Computed values

crystal, system, method, remark, result
isolated Hf adatom at a close-packed step edge of Rh(100), -, transition-state theory on PBEsol, the same calculation in r2SCAN+rVV10 missed its lab check on barriers, per-path rate constant for interlayer hopping down the step at 25 °C 5.4e-18 s⁻¹; per-path rate constant for interlayer hopping down the step at 100 °C 4.7e-12 s⁻¹; per-path rate constant for interlayer hopping down the step at 250 °C 2.7e-05 s⁻¹; per-path rate constant for interlayer hopping down the step at 400 °C 0.15 s⁻¹
"In-Ga-Zn oxide (amorphous, 3:2:1 metal atomic ratio)", "Zn atom (bonded to 4 O at 1.90 to 2.09 Å), sample 6, generated by quenching, no defect introduced", r2SCAN with semicore states, such values missed their lab check; a learned potential made the glass, ⁶⁷Zn NMR quadrupolar coupling parameter C_Q 22.5 MHz
corundum (aluminum(III) oxide), "tellurium incorporated on the oxygen sublattice (Te_O), total magnetic moment 1 μB for q = +5 and 0 μB for q = +4, metastable configuration at q = +4", r2SCAN, it has rearranged away from the named sites; an unsure charge correction; this method missed its lab check, E(+4/+5) - E_VBM 1.23 eV; E_CBM - E(+4/+5) 5.92 eV
bare Ta(110), "surface Ta atom (bonded to 10 Ta, and to O of the adsorbate; 0.1 Å above the adsorbate-free surface's top heavy atom; one of 2 alike) beside intact adsorbed iPrOH, coverage 0.81 per nm²", r2SCAN on r2SCAN+rVV10 geometries, "at best metastable, as a reacted form is lower", "Bader charge on Ta in the ground state 0.08 e; Bader charge on Ta in the core-hole state, including the charge of the hole -0.62 e"